Relaxed structures from a DFT study of these cases:
- an Al vacancy with added H near the interface of amorphous Al2O3 on amorphous InGaZnO4
- an Al vacancy near the interface of amorphous Al2O3 on amorphous InGaZnO4

They can include metastable forms and reference structures, such as a clean host or a free molecule. Learned potentials proposed many of the starting structures, and made any amorphous part.

A periodic cell (Al51Ga20HIn20O158Zn20, charge -1, net moment 1 μB), relaxed in HSE06:
270
Lattice="11 0 0 0 11 0 0 0 25.6374" pbc="T T T"
O 7.581 9.475 0.238
O 0.26 9.912 0.231
Ga 8.287 3.753 0.281
In 2.587 3.958 0.486
Zn 6.841 0.224 0.596
O 5.704 7.191 0.617
Zn 3.6 0.537 0.686
O 8.986 5.333 1.02
Ga 5.688 5.312 1.067
In 10.96 6.132 1.128
In 3.588 7.537 1.061
O 1.393 7.706 1.096
In 9.41 9.087 1.085
O 5.871 3.24 1.164
O 3.835 5.414 1.283
O 3.063 2.223 1.612
O 9.052 2.689 1.588
Zn 10.963 2.875 1.613
O 3.346 9.762 1.551
O 0.392 0.954 1.711
Zn 1.477 9.644 1.808
O 5.596 0.334 2.124
O 0.898 4.459 2.177
Ga 5.814 2.087 2.545
O 9.693 7.505 2.508
O 8.855 10.491 2.619
O 6.399 5.589 2.849
Zn 8.446 5.775 2.869
Ga 10.424 0.297 3.113
O 4.381 7.735 3.069
Ga 2.893 2.012 3.411
In 4.376 9.915 3.399
Zn 8.825 2.828 3.506
O 0.46 9.71 3.485
O 1.142 6.705 3.675
O 7.151 1.935 3.802
O 4.636 2.672 3.868
Ga 1.359 4.85 3.95
Ga 10.809 7.943 3.924
Zn 5.032 4.696 3.998
O 2.955 0.326 4.076
O 9.232 4.552 4.21
Zn 2.961 7.11 4.257
In 6.101 7.402 4.283
O 6.171 9.479 4.33
O 10.092 1.517 4.412
O 1.693 2.976 4.356
In 7.63 10.937 4.412
O 3.225 5.169 4.544
O 7.951 6.985 5.047
Zn 1.679 10.142 4.999
O 3.063 8.822 5.122
Ga 5.724 2.374 5.507
O 6.195 4.177 5.516
Zn 0.096 2.772 5.623
O 10.711 8.077 5.71
O 0.807 4.83 5.825
O 8.929 10.184 5.847
In 8.244 5.059 5.92
O 6.681 0.938 6.085
O 5.119 6.816 6.078
In 2.757 3.961 6.293
O 4.126 2.272 6.529
Zn 0.328 6.483 6.668
In 8.774 8.241 6.671
O 0.998 10.674 6.755
In 3.971 8.287 6.917
Zn 2.771 0.868 7.071
O 1.47 2.486 7.148
O 9.737 2.495 7.129
In 9.954 0.389 7.172
O 9.449 6.271 7.336
O 4.22 10.373 7.318
Zn 5.615 5.349 7.367
O 1.84 7.573 7.571
O 7.458 4.462 7.754
O 7.044 8.804 7.785
In 6.407 10.841 7.801
O 3.937 4.462 7.932
Ga 0.946 9.171 7.857
O 10.21 8.941 8.437
In 8.037 2.592 8.523
Ga 4.342 2.713 8.515
O 8.375 0.4 8.565
O 6.031 1.968 8.656
In 0.246 3.061 8.756
Zn 8.559 5.571 8.977
O 4.222 8.296 9.005
O 3.283 1.173 9.054
Ga 3.892 10.19 9.212
O 10.894 1.014 9.31
O 5.899 6.03 9.266
O 1.999 9.72 9.344
O 9.466 3.877 9.594
Zn 2.301 7.528 9.554
In 6.316 8.082 9.588
O 5.635 10.493 9.833
Zn 1.62 0.515 9.992
O 1.596 3.964 10.011
Ga 9.999 7.992 10.058
O 8.365 7.096 10.179
O 4.442 3.409 10.373
Ga 4.703 5.263 10.404
O 0.493 6.994 10.393
In 9.341 0.307 10.552
Zn 5.982 1.394 10.576
O 7.924 1.862 10.698
O 3.216 6.4 10.795
Ga 2.771 3.067 11.172
O 9.79 9.417 11.269
O 2.068 1.438 11.589
In 9.139 3.233 11.636
In 1.186 5.426 11.654
O 5.978 8.354 11.655
O 3.485 9.349 11.875
Zn 7.401 6.529 12.027
Ga 4.296 7.522 11.97
O 5.399 5.867 12.068
O 5.258 1.102 12.312
O 10.947 3.75 12.279
Zn 5.268 10.149 12.363
O 10.085 1.083 12.463
O 8.078 4.758 12.511
O 2.773 4.243 12.558
Ga 0.884 1.242 12.956
Ga 9.872 8.947 13.067
O 8.332 7.852 13.234
Ga 2.331 9.103 13.308
O 0.578 8.269 13.424
Zn 4.287 4.942 13.476
O 3.334 7.361 13.52
Ga 5.915 1.945 13.75
O 0.546 5.654 13.687
O 7.764 2.172 13.751
O 1.501 10.749 13.838
O 5.827 3.799 13.97
Al 0.044 4.02 14.081
Al 7.754 3.993 14.055
O 6.285 10.126 14.17
O 0.832 2.425 14.319
Ga 7.167 8.527 14.45
O 9.529 10.048 14.498
Al 0.514 7.017 14.737
In 9.286 1.133 14.782
O 9.412 3.767 14.82
O 3.025 9.232 15.131
O 7.108 5.059 15.318
Al 3.555 7.511 15.336
O 5.288 1.462 15.443
O 4.036 5.691 15.368
O 5.776 7.538 15.373
Al 1.844 10.454 15.596
O 10.146 7.358 15.709
O 3.004 3.386 15.818
O 1.912 6.774 15.751
Al 6.169 10.936 15.764
O 0.625 4.247 16.021
Al 9.761 9.015 16.003
Al 1.35 2.495 16.07
Al 2.374 5.044 16.076
Al 5.633 5.778 16.071
O 7.792 0.478 16.213
O 7.98 8.745 16.164
O 2.192 0.979 16.306
O 0.377 9.768 16.383
O 10.486 1.888 16.481
Al 4.518 2.775 16.48
Al 9.796 3.593 16.653
H 9.276 6.022 16.702
O 5.488 9.748 16.869
O 5.537 4.151 17.004
Al 6.543 8.224 17.022
O 8.054 2.935 17.23
O 9.012 5.202 17.18
O 3.895 7.645 17.294
Al 7.247 4.483 17.503
O 6.626 6.403 17.479
O 2.671 10.161 17.748
Al 7.874 1.273 17.781
O 2.452 5.204 17.846
Al 4.121 9.296 17.849
O 4.216 1.885 17.949
O 1.502 2.581 18.053
Al 0.914 9.601 18.077
Al 2.573 1.025 18.156
Al 2.659 6.869 18.331
O 10.309 3.539 18.497
O 1.319 7.96 18.549
O 6.473 0.592 18.639
O 10.156 9.125 18.62
Al 10.859 1.815 18.654
Al 1.13 4.295 18.68
O 0.819 0.225 18.842
O 9.284 0.881 18.771
O 6.796 8.513 18.768
O 0.124 5.75 18.977
Al 9.444 5.051 19.242
Al 7.224 6.781 19.196
O 7.487 4.766 19.294
Al 10.669 7.46 19.297
O 8.951 6.835 19.381
Al 5.078 1.521 19.474
O 4.544 9.343 19.624
Al 9.459 10.364 19.666
Al 6.369 10.001 19.784
O 3.274 0.884 19.922
O 3.446 6.744 19.922
O 1.903 4.227 20.349
O 5.973 2.812 20.439
O 5.947 6.396 20.372
O 0.441 1.942 20.455
O 7.97 10.236 20.516
Al 0.969 0.221 20.721
Al 4.842 7.774 20.729
Al 6.159 4.625 20.759
O 2.029 9.75 20.847
O 5.538 0.367 20.866
Al 3.719 10.454 20.937
O 9.764 4.691 20.962
Al 2.951 5.485 21.046
O 0.084 7.497 21.027
O 10.418 10.43 21.1
Al 1.314 3.001 21.488
O 6.191 8.803 21.454
O 4.373 4.585 21.625
Al 6.589 1.675 21.796
Al 0.048 5.787 21.803
Al 1.642 8.178 21.771
O 3.608 8.256 21.989
O 1.82 6.292 22.132
Al 7.587 9.633 22.122
O 8.253 2.345 22.234
O 7.184 4.862 22.286
Al 8.856 4.191 22.393
O 1.006 0.485 22.537
O 2.7 2.461 22.517
O 0.463 3.995 22.635
O 3.845 10.92 22.736
Al 4.146 3.389 22.906
Al 10.601 10.259 22.871
O 6.98 0.118 22.985
O 9.048 9.087 22.979
O 5.613 2.43 23.098
O 9.789 5.948 23.09
Al 2.473 0.857 23.316
O 0.755 8.872 23.275
O 5.033 6.465 23.576
Al 4.147 7.927 23.617
Al 6.577 5.772 23.689
Al 5.338 10.835 23.682
Al 8.694 1.722 23.849
Al 9.285 7.475 23.753
O 9.987 0.533 24.169
O 9.311 3.539 24.176
O 7.583 7.174 24.172
O 5.37 9.141 24.234
Al 0.099 3.926 24.317
O 4.071 3.509 24.671
O 2.83 8.054 24.744
O 2.156 0.531 24.974
Al 5.717 2.669 24.992
Al 1.04 8.402 25.004
O 5.173 0.842 25.132
O 7.492 1.959 25.149
O 6.688 4.618 25.073
O 1.007 5.12 25.211
O 10.26 7.678 25.223
Al 6.567 8.228 25.179
O 0.56 2.562 25.321
Al 0.446 0.74 25.492

A periodic cell (Al51Ga20HIn20O158Zn20, charge -2), relaxed in HSE06:
270
Lattice="11 0 0 0 11 0 0 0 25.6374" pbc="T T T"
O 7.587 9.469 0.234
O 0.271 9.91 0.235
Ga 8.305 3.754 0.271
In 2.598 3.951 0.473
Zn 6.842 0.216 0.588
O 5.728 7.19 0.639
Zn 3.615 0.531 0.685
O 8.993 5.332 1.028
Ga 5.697 5.305 1.066
In 10.967 6.129 1.122
In 3.601 7.529 1.055
O 1.401 7.701 1.097
In 9.417 9.083 1.077
O 5.868 3.235 1.163
O 3.843 5.409 1.275
O 3.354 9.752 1.546
O 3.064 2.219 1.609
O 9.066 2.69 1.581
Zn 10.974 2.874 1.6
O 0.399 0.954 1.708
Zn 1.486 9.636 1.812
O 5.588 0.328 2.113
O 0.903 4.455 2.173
Ga 5.819 2.079 2.542
O 9.693 7.504 2.505
O 8.864 10.485 2.614
O 6.399 5.572 2.855
Zn 8.449 5.77 2.878
Ga 10.431 0.295 3.109
O 4.378 7.721 3.068
Ga 2.889 2.004 3.406
In 4.378 9.902 3.395
Zn 8.83 2.82 3.498
O 0.462 9.705 3.485
O 1.137 6.696 3.674
O 7.165 1.916 3.783
O 4.635 2.654 3.867
Ga 1.353 4.838 3.948
Ga 10.808 7.938 3.922
Zn 5.028 4.682 4.006
O 2.951 0.312 4.057
O 9.226 4.54 4.217
Zn 2.958 7.094 4.252
In 6.098 7.385 4.282
O 6.181 9.462 4.306
O 10.092 1.509 4.411
O 1.685 2.96 4.358
In 7.633 10.928 4.405
O 3.216 5.151 4.543
O 7.946 6.962 5.048
Zn 1.682 10.138 5.001
O 3.057 8.809 5.111
Ga 5.688 2.357 5.521
O 6.184 4.15 5.521
Zn 0.078 2.764 5.638
O 10.694 8.062 5.706
O 0.791 4.819 5.816
In 8.237 5.035 5.933
O 8.918 10.18 5.856
O 6.638 0.907 6.059
O 5.103 6.796 6.067
In 2.729 3.943 6.299
O 4.09 2.252 6.529
Zn 0.311 6.468 6.671
In 8.764 8.227 6.675
O 0.985 10.662 6.749
In 3.954 8.267 6.912
Zn 2.739 0.854 7.089
O 9.702 2.499 7.139
In 9.937 0.387 7.189
O 1.434 2.483 7.169
O 9.441 6.249 7.344
O 4.19 10.351 7.311
Zn 5.6 5.338 7.376
O 1.819 7.559 7.562
O 7.441 4.456 7.762
O 7.023 8.776 7.766
In 6.39 10.816 7.781
O 3.92 4.446 7.921
Ga 0.926 9.158 7.854
O 10.189 8.932 8.428
Ga 4.314 2.701 8.53
O 8.345 0.395 8.563
O 6 1.95 8.649
In 8.004 2.59 8.561
In 0.189 3.055 8.786
Zn 8.552 5.552 9
O 4.2 8.268 8.993
O 3.268 1.146 9.055
Ga 3.874 10.158 9.212
O 10.875 0.989 9.286
O 5.875 6.015 9.265
O 1.976 9.702 9.34
Zn 2.274 7.505 9.553
In 6.301 8.067 9.587
O 9.41 3.854 9.653
O 5.635 10.443 9.789
Zn 1.601 0.499 9.991
O 1.549 3.974 10.004
Ga 9.972 7.996 10.064
O 8.342 7.097 10.174
O 4.392 3.406 10.371
Ga 4.679 5.256 10.413
O 0.459 6.98 10.378
In 9.323 0.314 10.556
Zn 5.959 1.323 10.561
O 7.88 1.84 10.704
O 3.189 6.387 10.788
Ga 2.721 3.084 11.174
O 9.79 9.426 11.264
O 2.025 1.449 11.572
In 1.103 5.412 11.662
O 5.969 8.324 11.654
In 9.014 3.204 11.769
O 3.478 9.334 11.848
Ga 4.275 7.493 11.97
O 5.362 5.852 12.072
Zn 7.38 6.535 12.069
O 5.223 1.024 12.275
O 10.876 3.731 12.287
O 10.062 1.078 12.441
Zn 5.263 10.094 12.406
O 2.7 4.256 12.558
O 8.014 4.784 12.613
Ga 0.854 1.239 12.95
Ga 9.873 8.99 13.079
O 8.342 7.891 13.224
Ga 2.331 9.098 13.298
O 0.573 8.278 13.41
Zn 4.265 4.862 13.479
O 3.316 7.375 13.518
Ga 5.862 1.933 13.686
O 7.727 2.193 13.709
O 0.453 5.659 13.68
O 1.508 10.751 13.813
O 5.723 3.712 13.948
Al 0.005 4.007 14.092
Al 7.592 4.038 14.176
O 6.303 10.118 14.169
O 0.806 2.406 14.324
Ga 7.18 8.517 14.465
O 9.549 10.107 14.506
Al 0.505 7.025 14.727
In 9.263 1.22 14.8
O 9.395 3.654 14.848
O 3.03 9.241 15.123
Al 3.572 7.513 15.334
O 5.282 1.435 15.414
O 4.061 5.704 15.365
O 5.778 7.556 15.355
O 7.266 5.133 15.488
Al 1.85 10.469 15.572
O 1.917 6.766 15.717
O 10.163 7.404 15.718
O 3.016 3.392 15.803
Al 6.186 10.945 15.753
O 0.634 4.251 15.995
Al 5.705 5.757 16.002
Al 9.77 9.058 16.002
Al 1.37 2.503 16.068
Al 2.4 5.05 16.067
O 7.799 0.516 16.22
O 7.988 8.777 16.17
O 2.212 0.984 16.291
Al 4.56 2.792 16.435
O 0.395 9.793 16.382
O 10.536 1.891 16.551
Al 9.834 3.604 16.674
H 9.344 6.046 16.719
O 5.505 9.762 16.873
O 5.555 4.151 16.997
Al 6.553 8.233 17.03
O 8.109 2.969 17.245
O 9.134 5.241 17.246
O 3.875 7.675 17.285
Al 7.309 4.558 17.361
O 6.588 6.458 17.505
Al 7.892 1.314 17.788
O 2.436 5.225 17.838
Al 4.133 9.313 17.844
O 2.688 10.183 17.765
O 4.25 1.89 17.916
Al 2.609 1.047 18.136
O 1.547 2.593 18.052
Al 0.931 9.619 18.071
Al 2.665 6.884 18.326
O 10.369 3.563 18.517
O 6.5 0.615 18.647
Al 10.885 1.821 18.612
O 1.321 7.974 18.551
O 10.168 9.15 18.622
Al 1.158 4.296 18.71
O 0.831 0.234 18.845
O 9.295 0.905 18.781
O 6.824 8.548 18.78
O 0.179 5.762 19.117
O 7.502 4.803 19.249
Al 9.457 5.072 19.228
Al 7.239 6.79 19.18
Al 10.679 7.49 19.316
Al 5.102 1.552 19.45
O 8.972 6.862 19.387
O 4.562 9.364 19.627
Al 9.472 10.388 19.665
Al 6.391 10.028 19.776
O 3.306 0.918 19.908
O 3.473 6.753 19.907
O 1.975 4.199 20.349
O 0.466 1.951 20.448
O 5.995 2.833 20.434
O 5.98 6.424 20.392
O 7.986 10.258 20.526
Al 0.977 0.236 20.715
Al 6.207 4.646 20.716
Al 4.86 7.793 20.722
O 5.556 0.393 20.866
O 2.058 9.775 20.857
Al 3.744 10.493 20.918
O 9.744 4.694 20.957
Al 2.977 5.493 21.032
O 0.07 7.563 21.052
O 10.43 10.444 21.104
Al 1.344 2.998 21.484
O 6.192 8.83 21.478
O 4.4 4.61 21.634
Al 0.038 5.809 21.744
Al 6.601 1.693 21.784
Al 1.655 8.193 21.768
O 3.615 8.228 21.993
O 1.811 6.295 22.085
Al 7.604 9.644 22.123
O 8.267 2.345 22.234
O 7.199 4.86 22.282
Al 8.869 4.186 22.39
O 1.017 0.497 22.541
O 2.724 2.461 22.525
O 0.469 3.988 22.616
O 3.863 10.919 22.731
Al 4.168 3.4 22.895
Al 10.618 10.264 22.868
O 7.004 0.127 22.997
O 9.063 9.092 22.983
O 5.631 2.435 23.098
O 9.814 5.951 23.08
Al 2.49 0.856 23.314
O 0.779 8.888 23.283
O 5.053 6.471 23.625
Al 4.16 7.928 23.618
Al 6.593 5.766 23.683
Al 9.303 7.474 23.741
Al 5.356 10.832 23.673
Al 8.693 1.708 23.844
O 9.997 0.532 24.175
O 9.323 3.538 24.177
O 7.603 7.168 24.171
O 5.377 9.143 24.244
Al 0.114 3.928 24.297
O 4.087 3.514 24.666
O 2.84 8.048 24.746
O 2.171 0.526 24.974
Al 5.728 2.668 24.988
Al 1.052 8.403 25.005
O 5.181 0.84 25.124
O 6.705 4.614 25.076
O 7.501 1.957 25.152
O 1.017 5.118 25.206
O 10.273 7.676 25.218
Al 6.575 8.215 25.174
O 0.579 2.564 25.311
Al 0.458 0.739 25.485

A periodic cell (Al51Ga20HIn20O158Zn20, charge -2), relaxed in HSE06:
270
Lattice="11 0 0 0 11 0 0 0 25.6374" pbc="T T T"
O 7.569 9.47 0.235
O 0.251 9.9 0.225
Ga 8.277 3.746 0.286
In 2.571 3.941 0.491
Zn 6.824 0.217 0.585
O 5.696 7.185 0.627
Zn 3.597 0.518 0.683
O 8.971 5.321 1.039
Ga 5.674 5.301 1.077
In 10.946 6.119 1.14
In 3.573 7.522 1.057
O 1.376 7.692 1.09
In 9.399 9.073 1.084
O 5.846 3.222 1.164
O 3.82 5.403 1.27
O 3.335 9.738 1.538
O 3.046 2.204 1.608
O 9.044 2.669 1.577
Zn 10.953 2.851 1.616
O 0.385 0.933 1.708
Zn 1.468 9.631 1.807
O 5.56 0.317 2.098
O 0.889 4.433 2.172
Ga 5.803 2.062 2.541
O 9.684 7.492 2.507
O 8.857 10.471 2.611
O 6.382 5.561 2.853
Zn 8.433 5.767 2.898
Ga 10.424 0.273 3.117
O 4.366 7.707 3.062
Ga 2.881 1.984 3.408
In 4.366 9.884 3.389
Zn 8.815 2.802 3.5
O 0.457 9.688 3.486
O 1.132 6.678 3.655
O 7.155 1.889 3.771
O 4.625 2.636 3.866
Ga 1.345 4.822 3.946
Ga 10.804 7.92 3.922
O 2.937 0.289 4.048
Zn 5.026 4.664 4.018
O 9.224 4.518 4.213
Zn 2.952 7.076 4.253
In 6.087 7.372 4.287
O 6.175 9.445 4.287
O 10.086 1.498 4.404
O 1.677 2.943 4.354
In 7.63 10.904 4.405
O 3.21 5.135 4.529
O 7.946 6.938 5.024
Zn 1.68 10.114 5.007
O 3.059 8.789 5.112
Ga 5.689 2.333 5.518
O 6.194 4.122 5.511
Zn 0.071 2.753 5.636
O 10.701 8.039 5.704
O 0.79 4.804 5.81
O 8.936 10.152 5.832
In 8.236 5.015 5.931
O 6.636 0.878 6.046
O 5.098 6.776 6.067
In 2.729 3.918 6.282
O 4.089 2.224 6.519
Zn 0.321 6.452 6.679
In 8.771 8.205 6.673
O 0.994 10.635 6.757
In 3.951 8.249 6.92
Zn 2.746 0.83 7.103
O 9.707 2.47 7.121
In 9.948 0.361 7.174
O 1.438 2.459 7.158
O 9.444 6.226 7.327
O 4.186 10.333 7.323
Zn 5.602 5.329 7.392
O 1.827 7.539 7.57
O 7.015 8.752 7.731
O 7.441 4.438 7.761
In 6.392 10.798 7.778
O 3.918 4.431 7.887
Ga 0.939 9.139 7.874
O 10.201 8.902 8.431
O 8.357 0.359 8.538
In 8.021 2.561 8.537
Ga 4.327 2.694 8.509
O 6.013 1.93 8.617
In 0.22 3.025 8.787
Zn 8.567 5.523 8.993
O 4.201 8.25 8.996
O 3.278 1.139 9.065
Ga 3.891 10.142 9.236
O 10.883 0.959 9.271
O 5.867 6.002 9.275
O 1.989 9.68 9.36
O 9.44 3.824 9.62
Zn 2.293 7.489 9.575
In 6.307 8.058 9.567
O 5.66 10.421 9.785
Zn 1.603 0.475 9.993
O 1.591 3.901 10.026
O 8.35 7.084 10.123
Ga 9.99 7.95 10.067
O 4.426 3.41 10.326
Ga 4.686 5.251 10.444
O 0.478 6.937 10.38
In 9.333 0.272 10.536
Zn 5.96 1.349 10.542
O 7.906 1.802 10.672
O 3.199 6.382 10.829
Ga 2.808 2.996 11.175
O 9.783 9.39 11.257
O 2.02 1.408 11.576
In 1.182 5.353 11.646
O 6.034 8.261 11.636
In 9.032 3.174 11.723
O 3.574 9.347 11.866
Zn 7.353 6.569 12.01
Ga 4.33 7.477 12.03
O 5.352 5.805 12.117
O 5.107 1.174 12.183
O 10.853 3.753 12.306
O 10.099 1.001 12.436
Zn 5.332 10.153 12.416
O 7.986 4.759 12.476
O 2.764 4.172 12.553
Ga 0.87 1.234 12.967
Ga 9.918 8.979 13.063
O 8.625 7.633 13.192
Ga 2.423 9.139 13.317
O 0.65 8.32 13.402
Zn 4.343 4.704 13.494
O 3.317 7.403 13.545
Ga 5.978 1.711 13.706
O 7.855 2.208 13.665
O 0.576 5.636 13.688
O 1.565 10.774 13.848
O 5.823 3.593 14.026
O 6.336 10.7 13.984
Al 10.968 4.033 14.102
Al 7.596 4.054 14.059
O 0.743 2.418 14.333
O 9.609 10.038 14.541
Al 0.639 7.047 14.652
In 9.245 1.103 14.755
O 9.333 3.863 14.873
Ga 8.315 7.107 14.892
O 7.285 5.585 15.032
O 3.085 9.257 15.164
O 4.032 5.632 15.335
Al 3.67 7.518 15.357
O 5.32 1.477 15.531
O 5.569 7.55 15.496
O 10.132 7.346 15.556
Al 1.891 10.461 15.594
Al 6.199 10.95 15.696
O 2.982 3.378 15.826
O 1.935 6.801 15.773
Al 5.702 5.795 15.939
O 0.601 4.253 16.042
Al 1.326 2.511 16.067
Al 2.399 5.056 16.066
Al 9.795 9.075 16.065
O 8.072 8.475 16.179
O 7.851 0.383 16.258
O 2.162 0.993 16.32
Al 4.56 2.807 16.41
O 0.448 9.704 16.386
O 10.454 1.887 16.505
Al 9.762 3.579 16.664
O 5.662 4.172 16.827
O 5.505 9.794 16.825
H 9.304 6.015 16.929
Al 6.478 8.231 16.91
O 8.027 2.946 17.261
O 8.99 5.174 17.279
O 3.848 7.688 17.367
O 6.649 6.361 17.486
Al 7.217 4.495 17.615
Al 7.862 1.269 17.776
Al 4.142 9.334 17.825
O 2.694 10.215 17.785
O 2.437 5.219 17.851
O 4.217 2.017 17.961
Al 2.605 1.089 18.139
O 1.484 2.587 18.067
Al 0.958 9.615 18.089
Al 2.638 6.886 18.345
O 10.299 3.537 18.527
O 10.121 9.124 18.544
O 6.454 0.616 18.645
Al 10.845 1.815 18.648
O 1.297 7.977 18.595
Al 1.106 4.309 18.662
O 6.748 8.543 18.697
O 9.261 0.895 18.79
O 0.777 0.215 18.859
O 0.087 5.767 18.952
Al 7.193 6.845 19.165
Al 9.425 5.048 19.276
Al 10.646 7.471 19.306
O 7.477 4.746 19.371
O 8.921 6.849 19.399
Al 5.072 1.564 19.461
O 4.538 9.375 19.626
Al 9.457 10.361 19.636
Al 6.356 10.022 19.746
O 3.287 0.923 19.903
O 3.415 6.755 19.945
O 1.867 4.251 20.352
O 5.93 6.421 20.358
O 0.427 1.937 20.468
O 5.95 2.841 20.453
O 7.964 10.204 20.483
Al 0.941 0.219 20.724
Al 4.816 7.795 20.716
Al 6.151 4.655 20.776
O 5.539 0.391 20.865
O 2.033 9.771 20.852
Al 3.72 10.494 20.912
O 9.765 4.699 20.985
O 0.075 7.498 21.032
Al 2.928 5.494 21.058
O 10.402 10.398 21.088
Al 1.297 3.01 21.483
O 6.171 8.807 21.455
O 4.353 4.6 21.64
Al 6.572 1.692 21.789
Al 0.042 5.792 21.826
Al 1.642 8.185 21.77
O 3.591 8.247 21.998
Al 7.574 9.632 22.099
O 8.238 2.355 22.235
O 1.804 6.297 22.155
O 7.171 4.875 22.305
Al 8.841 4.199 22.406
O 0.98 0.472 22.543
O 2.684 2.454 22.508
O 0.459 3.995 22.648
O 3.837 10.925 22.722
Al 4.128 3.386 22.904
Al 10.581 10.245 22.866
O 6.98 0.119 22.977
O 9.028 9.08 22.972
O 5.602 2.436 23.1
O 9.774 5.947 23.104
Al 2.456 0.849 23.308
O 0.739 8.865 23.273
O 5.018 6.461 23.605
Al 4.133 7.923 23.619
Al 6.561 5.771 23.711
Al 5.331 10.829 23.664
Al 8.671 1.71 23.844
Al 9.265 7.475 23.756
O 9.965 0.521 24.167
O 9.298 3.533 24.181
O 7.569 7.172 24.184
O 5.355 9.14 24.234
Al 0.085 3.913 24.325
O 4.05 3.498 24.67
O 2.814 8.049 24.743
O 2.149 0.521 24.968
Al 5.698 2.659 24.993
Al 1.025 8.392 25.002
O 5.159 0.833 25.116
O 7.474 1.953 25.147
O 6.677 4.613 25.088
O 0.989 5.108 25.22
O 10.242 7.672 25.224
Al 6.548 8.226 25.184
O 0.548 2.546 25.319
Al 0.437 0.724 25.487
